Simulation summary

At the HSE06 on r²SCAN geometries level, an O atom (bonded to 2 In and 1 Zn; 2.14 Å from the defect) at an O vacancy (charge +2; the missing O was bonded to 1 In and 3 Zn; nearest metals Zn at 2.3 Å, Zn at 2.3 Å, Zn at 2.5 Å, In at 2.5 Å and Zn at 3.1 Å) in amorphous In-Zn oxide (In:Zn = 1:3) (remark: such values missed their lab check; a learned potential made the glass; includes a lasting rearrangement of the glass) shows a quadrupole coupling C_Q of ¹⁷O of 3.97 MHz.
At the LAK on r²SCAN geometries level, an O atom (bonded to 2 In, 1 Ga and 1 Zn at 1.83 to 2.29 Å) in amorphous In-Ga-Zn oxide (In:Ga:Zn = 1:1:2) (defect-free, quenched sample 8) (remark: such values missed their lab check; a learned potential made the glass) shows a quadrupole coupling C_Q of ¹⁷O of 2.33 MHz.
At the r2SCAN level, an O atom (bonded to 4 In; 2.65 Å from the defect) at an O vacancy (charge 0; the missing O was bonded to 2 In and 2 Zn; nearest metals Zn at 1.5 Å, In at 1.9 Å, In at 2.3 Å, Zn at 2.3 Å and Zn at 3.5 Å) in amorphous In-Ga-Zn-O (In:Ga:Zn = 3:1:1) (remark: such values missed their lab check; a learned potential made the glass; it may ionize in a larger cell) shows a quadrupole coupling C_Q of ¹⁷O of 3.33 MHz and a field-gradient asymmetry η of 0.68.
At the LAK on r²SCAN geometries level, an O atom (bonded to 4 Ga at 1.86 to 2.25 Å) in am-Ga2O3 (defect-free, quenched sample 7) (remark: such values missed their lab check; a learned potential made the glass) shows a quadrupole coupling C_Q of ¹⁷O of -4.01 MHz.
According to LAK on r²SCAN geometries, an O atom (bonded to 1 In and 3 Zn; 2.73 Å from the defect) at an O vacancy holding two H (charge +2; as one H on metal and a hydroxyl; the missing O was bonded to 1 In and 3 Zn; nearest metals Zn at 1.7 Å, In at 1.9 Å, Zn at 2.2 Å, Zn at 2.7 Å and In at 3.3 Å) in amorphous ternary oxide containing indium and zinc in a mole ratio of 1 to 2 (remark: such values missed their lab check; a learned potential made the glass) has a quadrupole coupling C_Q of ¹⁷O of -3.46 MHz.
At the r²SCAN with semicore states level, an O atom (bonded to 2 In and 1 Ga at 1.80 to 2.20 Å) in amorphous ternary oxide containing indium and gallium in a mole ratio of 1 to 2 (defect-free, quenched sample 4) (remark: such values missed their lab check; a learned potential made the glass) shows a quadrupole coupling C_Q of ¹⁷O of 3.28 MHz.
At the r2SCAN level, an O atom (bonded to 1 In, 1 Ga and 2 Zn; 3.76 Å from the defect) at interstitial H (charge -1; as a hydroxyl; nearest metals In at 2.5 Å, In at 2.6 Å, Zn at 2.6 Å, Zn at 2.7 Å and Zn at 2.7 Å) in amorphous In-Ga-Zn-O (In:Ga:Zn = 3:1:2) (remark: such values missed their lab check; a learned potential made the glass; metals trap two of the electrons, and in HSE06 such forms are almost never as stable as charge +1; includes a lasting rearrangement of the glass) shows a quadrupole coupling C_Q of ¹⁷O of -3.98 MHz and a field-gradient asymmetry η of 0.45.
At the LAK on r²SCAN geometries level, an O atom (bonded to 4 In at 2.08 to 2.36 Å) in amorphous ternary oxide containing indium and gallium in a mole ratio of 3 to 1 (defect-free, quenched sample 6) (remark: such values missed their lab check; a learned potential made the glass) shows a quadrupole coupling C_Q of ¹⁷O of 1.41 MHz.
According to HSE06 on r²SCAN geometries, an O atom (bonded to 1 In and 3 Zn; 3.16 Å from the defect) at interstitial H (charge -1; as a hydroxyl; nearest metals Zn at 2.6 Å, In at 2.7 Å, Ga at 2.8 Å, Zn at 2.8 Å and In at 2.8 Å) in amorphous In-Ga-Zn oxide (In:Ga:Zn = 5:1:6) (remark: such values missed their lab check; a learned potential made the glass; it may ionize in a larger cell; metals trap two of the electrons, and in HSE06 such forms are almost never as stable as charge +1; the sign means little, as η is near 1) has a quadrupole coupling C_Q of ¹⁷O of 3.26 MHz.
According to LAK on r²SCAN geometries, an O atom (bonded to 1 In, 1 Ga and 1 Zn; 2.93 Å from the defect) at interstitial H (charge +1; as a hydroxyl; nearest metals Zn at 2.4 Å, In at 2.6 Å, Zn at 2.8 Å, Ga at 3.2 Å and Ga at 3.4 Å) in amorphous In-Ga-Zn-O (In:Ga:Zn = 3:2:1) (remark: such values missed their lab check; a learned potential made the glass) has a quadrupole coupling C_Q of ¹⁷O of 4.77 MHz.
At the r2SCAN level, an O atom (bonded to 1 In and 2 Ga; 2.39 Å from the defect) at interstitial H (charge +1; as a hydroxyl; nearest metals In at 2.5 Å, Ga at 2.5 Å, Ga at 2.7 Å, Ga at 3.1 Å and Ga at 3.1 Å) in amorphous ternary oxide containing indium and gallium in a mole ratio of 1 to 1 (remark: such values missed their lab check; a learned potential made the glass; includes a lasting rearrangement of the glass) shows a quadrupole coupling C_Q of ¹⁷O of 3.59 MHz and a field-gradient asymmetry η of 0.85.
At the LAK on r²SCAN geometries level, an O atom (bonded to 3 Ga and 1 Zn; to 3 Ga without the defect; 2.82 Å from the defect) at interstitial H (charge -1; as H on metal; nearest metals Zn at 1.6 Å, Zn at 2.2 Å, Zn at 2.4 Å, Zn at 2.8 Å and Ga at 2.8 Å) in amorphous ternary oxide containing gallium and zinc in a mole ratio of 1 to 1 (remark: such values missed their lab check; a learned potential made the glass; usually not the lowest form at this charge; includes a lasting rearrangement of the glass) shows a quadrupole coupling C_Q of ¹⁷O of 2.82 MHz.
According to r2SCAN, an O atom (bonded to 4 In; 2.76 Å from the defect) (the lower in coupling of 2 such) at an O vacancy (charge +2; the missing O was bonded to 4 In; nearest metals In at 2.3 Å, In at 2.4 Å, In at 2.5 Å, In at 2.8 Å and Zn at 3.4 Å) in amorphous ternary oxide containing indium and zinc in a mole ratio of 2 to 1 (remark: such values missed their lab check; a learned potential made the glass) has a quadrupole coupling C_Q of ¹⁷O of -2.18 MHz and a field-gradient asymmetry η of 0.54.
At the HSE06 on r²SCAN geometries level, an O atom (bonded to 3 In and 1 Ga; 3.95 Å from the defect) at interstitial H (charge +1; as a hydroxyl; nearest metals In at 2.5 Å, In at 2.6 Å, Zn at 2.6 Å, In at 2.7 Å and Zn at 2.7 Å) in amorphous In-Ga-Zn oxide (In:Ga:Zn = 5:1:3) (remark: such values missed their lab check; a learned potential made the glass) shows a quadrupole coupling C_Q of ¹⁷O of 1.41 MHz.
According to r²SCAN with semicore states, an O atom (bonded to 3 In and 1 Ga at 1.87 to 2.30 Å) in amorphous ternary oxide containing indium and gallium in a mole ratio of 2 to 1 (defect-free, quenched sample 7) (remark: such values missed their lab check; a learned potential made the glass) has a quadrupole coupling C_Q of ¹⁷O of 3.63 MHz.
According to r²SCAN with semicore states, an O atom (bonded to 1 Ga and 3 Zn at 1.87 to 2.06 Å) (the lower in coupling of 2 such) in amorphous Ga-Zn oxide (Ga:Zn = 1:2) (defect-free, quenched sample 6) (remark: such values missed their lab check; a learned potential made the glass) has a quadrupole coupling C_Q of ¹⁷O of -3.68 MHz.
According to HSE06 on r²SCAN geometries, an O atom (bonded to 1 In, 2 Ga and 1 Zn; 3.78 Å from the defect) at interstitial H (charge +1; as a hydroxyl; nearest metals Ga at 2.3 Å, Ga at 2.4 Å, Zn at 2.5 Å, Zn at 2.6 Å and Ga at 3.1 Å) in amorphous In-Ga-Zn-O (In:Ga:Zn = 1:4:1) (remark: such values missed their lab check; a learned potential made the glass) has a quadrupole coupling C_Q of ¹⁷O of -4.59 MHz.
At the HSE06 on r²SCAN geometries level, an O atom (bonded to 1 In and 3 Zn; 2.40 Å from the defect) at an O vacancy (charge 0; the missing O was bonded to 2 In and 2 Zn; nearest metals In at 1.4 Å, Zn at 1.7 Å, In at 2.6 Å, Zn at 2.7 Å and Zn at 3.0 Å) in amorphous In-Zn oxide (In:Zn = 1:1) (remark: such values missed their lab check; a learned potential made the glass; it may ionize in a larger cell) shows a quadrupole coupling C_Q of ¹⁷O of 1.18 MHz.
According to r2SCAN, an O atom (bonded to 2 In and 1 Ga; to 2 In, 1 Ga and 1 Zn without the defect; 2.85 Å from the defect) at an O vacancy (charge 0; the missing O was bonded to 2 In, 1 Ga and 1 Zn; nearest metals Zn at 1.4 Å, In at 1.8 Å, In at 2.3 Å, Ga at 2.7 Å and Ga at 3.8 Å) in amorphous In-Ga-Zn oxide (In:Ga:Zn = 2:3:1) (remark: such values missed their lab check; a learned potential made the glass) has a quadrupole coupling C_Q of ¹⁷O of 4.50 MHz and a field-gradient asymmetry η of 0.40.
According to r2SCAN, an O atom (neighbours Ga at 1.80 Å (which has 4 O), Zn at 1.90 Å (4 O), Zn at 1.97 Å (5 O); 3.32 Å from the defect) at an O vacancy holding one H (charge +1; as H on metal; the missing O was bonded to 1 Ga and 3 Zn; nearest metals Zn at 1.6 Å, Ga at 2.3 Å, Zn at 2.5 Å, Ga at 3.0 Å and Zn at 3.2 Å) in amorphous In-Ga-Zn-O (In:Ga:Zn = 1:3:6) (remark: such values missed their lab check; a learned potential made the glass) has a quadrupole coupling C_Q of ¹⁷O of 5.55 MHz and a field-gradient asymmetry η of 0.14.
At the HSE06 on r²SCAN geometries level, an O atom (bonded to 1 In, 1 Ga and 2 Zn; 2.74 Å from the defect) at two interstitial H from a split H2 (charge 0; as one H on metal and a hydroxyl; the metals nearest to either H are Zn at 1.6 Å, Ga at 2.4 Å, Zn at 2.5 Å, Ga at 2.6 Å and Zn at 2.7 Å) in low-density amorphous InGaZnO4 (5.53 g/cm³) (remark: such values missed their lab check; a learned potential made the glass) shows a quadrupole coupling C_Q of ¹⁷O of -3.39 MHz.
According to LAK on r²SCAN geometries, an O atom (bonded to 4 In at 2.17 to 2.43 Å) in amorphous In-Zn oxide (In:Zn = 5:1) (defect-free, quenched sample 6) (remark: such values missed their lab check; a learned potential made the glass) has a quadrupole coupling C_Q of ¹⁷O of 2.61 MHz.
According to LAK on r²SCAN geometries, an O atom (bonded to 3 Ga; 2.80 Å from the defect) at an O vacancy (charge 0; the missing O was bonded to 1 In and 2 Ga; nearest metals Ga at 1.4 Å, In at 2.0 Å, Ga at 2.7 Å, Ga at 2.9 Å and Ga at 3.3 Å) in amorphous ternary oxide containing indium and gallium in a mole ratio of 1 to 5 (remark: such values missed their lab check; a learned potential made the glass) has a quadrupole coupling C_Q of ¹⁷O of 3.85 MHz.
According to HSE06 on r²SCAN geometries, an O atom (bonded to 1 In, 1 Ga and 2 Zn; 2.77 Å from the defect) at an O vacancy holding one H (charge +1; as H on metal; the missing O was bonded to 3 Ga; nearest metals Ga at 1.8 Å, Ga at 1.8 Å, Ga at 3.3 Å, Ga at 3.4 Å and Ga at 3.4 Å) in amorphous In-Ga-Zn oxide (In:Ga:Zn = 1:3:2) (remark: such values missed their lab check; a learned potential made the glass; the sign means little, as η is near 1) has a quadrupole coupling C_Q of ¹⁷O of -2.45 MHz.